First-principles data

With DFT-HSE06, we obtain for Nb4AsP3 in Pmm2 (-4.5% biaxial strain in the (001) plane, other dimensions held) a lowest q = 0 optical phonon frequency ν_opt (minus sign if imaginary) of 85.16 cm⁻¹.
With DFT-HSE06, we obtain for SrLi2SiTe4 in I-42m a lowest q = 0 optical phonon frequency ν_opt (minus sign if imaginary) of 51.26 cm⁻¹.
With rev-vdW-DF2, we obtain for AuGaTe2 in I-42d (on the lattice of AuAlTe2) a lowest q = 0 optical phonon frequency ν_opt (minus sign if imaginary) of -30.39 cm⁻¹.
Calculations on HgZn4STe4 in R3m (-0.5% uniaxial strain along [1-100]) with DFT-r2SCAN yield a lowest q = 0 optical phonon frequency ν_opt (minus sign if imaginary) of 18.83 cm⁻¹.
With PET-OMat-S (machine-learned potential), we obtain for TaCu5Al4 in P4/mmm a lowest q = 0 optical phonon frequency ν_opt (minus sign if imaginary) of 67.02 cm⁻¹.
With HSE06+D3, we obtain for HfPtS4 in P-3m1 a lowest q = 0 optical phonon frequency ν_opt (minus sign if imaginary) of 21.60 cm⁻¹.
With DFT-HSE06, we obtain for YMnPb in P6_3/mmc a lowest q = 0 optical phonon frequency ν_opt (minus sign if imaginary) of -29.04 cm⁻¹.
Calculations on MgHg2ZnTe4 in P-4m2 with DFT-PBEsol yield a lowest q = 0 optical phonon frequency ν_opt (minus sign if imaginary) of 23.04 cm⁻¹.